First-principles data

Cu2HgGeS3Te (No. 8) / r²SCAN (remark: doubtful: the gap is so narrow that the bands may be inverted) / hole mass (harmonic mean over directions): 0.782 m_e
CdZnSi2As4 (No. 82) / PET-MAD-S 1.6+D3(BJ) (machine-learned potential) / formation energy: -0.22 eV/atom
PbGe2F6 (No. 12), (010) surface plane, film thickness 6.9 Å / HSE06 (remark: doubtful: the cells may differ in a second way, such as a distortion that only some of them made, so their differences needn't come from the stated change) / computed smallest direct gap: 5.702 eV
InGaNAs (Cm) / BEEF-vdW / density of states within about 0.4 eV of the Fermi level: 0.132 states/eV per atom
Hf2SnGeO8 (No. 6), point defect Ga_Sn, on 1 of 4 sublattice sites / MACE-MPA-0+D3(BJ) (machine-learned potential) / substitution energy: 0.55 eV
ilmenite CdSnO3 (R-3), Ca substituting for Sn, 1 in 8 / optB86b-vdW (remark: doubtful: it includes the strain energy of another functional's geometry) / substitution energy: 1.24 eV
Mn4VFeAl2 (P4/mmm) / PBEsol (remark: doubtful: the cell and its end members may not have kept one structure) / energy of mixing from Mn2FeAl and Mn2VAl in the Fm-3m structure: -23.34 meV/atom
W3MoS5Te3 (Pm), neutral Te vacancy (site 2 of 3), 24-atom cell, from the pure elements / HSE06 (remark: doubtful: it includes the strain energy of another functional's geometry) / formation energy: 2.19 eV
ditantalum silicide (No. 140), point defect Ir_Si, on 1 of 8 sublattice sites / LDA / density of states within about 0.4 eV of the Fermi level: 0.601 states/eV per atom
Fe3PtNi4 (No. 166), neutral point defect V_Ni (next to 6 Fe and 6 Ni), cell size N_atoms = 32 / r²SCAN / mean outward shift of the defect site's first shell of neighbours: -0.009 Å / largest shift of a host atom: 0.049 Å
ScNiSi3 (No. 65), (100) surface plane, film thickness 5.7 Å / r²SCAN / density of states within about 0.2 eV of the Fermi level: 0.458 states/eV per atom
Nb4WC2N3 (P-6m2), Hf substituting for W, 1 in 4 / SCAN+rVV10 (remark: doubtful: it includes the strain energy of another functional's geometry) / substitution energy: -3.12 eV